Calculated properties

PBEsol predicts that the (100) surface of Nb8Ir (I4/mmm) (14.5 Å film) has a calculated energy band gap of 0.00 eV.
HSE06 gives Rb2TeBr4I2 (C2/m, no. 12) a calculated energy band gap of 2.43 eV.
HISS gives Hf3TiS3Se5 (Pm) a calculated energy band gap of 1.24 eV.
r2SCAN+rVV10 gives a 2D slab of Sn4GeS5Se5 (Cm, no. 8) (2L) a calculated energy band gap of 0.76 eV.